First-principles data

Within B3LYP-D4/C-PCM, TS3 of the acid hydrolysis of the Si-O bond in Si(OH)F2-OSi(OH)3 (a SiO2 cluster model) with H3O⁺ in water (3 further explicit waters, etchant at 1 mol/L, associative path; at this point: H transfer) is found to have a magnitude of the imaginary vibrational frequency of 430 cm^-1.

Within r2SCAN meta-GGA, an O atom (bonded to 3 In; to 4 In without the defect; 2.72 Å from the defect) at interstitial H (charge -1; as a hydroxyl; nearest metals Ga at 2.4 Å, In at 2.4 Å, In at 2.5 Å, In at 2.7 Å and In at 3.5 Å) in a-InGaO (In:Ga = 3:1) (remark: such values missed their lab check; a learned potential made the glass; metals trap two of the electrons, and in HSE06 such forms are almost never as stable as charge +1; includes a lasting rearrangement of the glass) is found to have an electric quadrupole coupling constant C_Q of the O-17 nucleus of 5.74 MHz and a ηQ of 0.36.